crystal, functional, remark, Kubo-Greenwood resistivity at 300 K [μΩ cm]
a-MoSiN (atomic ratio Mo:Si:N = 36:17:47), r²SCAN, a learned potential made the glass, 532